Computed values

a mean-field microkinetic model on RPBE//rev-vdW-DF2 (worse than guessing on published processes) gives thermal ALD of TiSi2 on Si-terminated C54-TiSi2(111) from Ti(N(CH3)2)3Cp, then SiH3Cl (doses: 10 Pa for 2 s then 100 Pa for 10 s, with 5 s purges) (remark: this model missed its lab check; the model has no sink for the precursor's carbon, so any that stays limits growth; saturation is unsure, as dense layers rebuild the surface; no growth of TiSi2; that may be false, as this functional puts deposition too far uphill) a net areal density of Si atoms added per cycle at 400 °C of 0.00 atoms/nm² and a net areal density of Ti atoms added per cycle at 400 °C of 0.00 atoms/nm².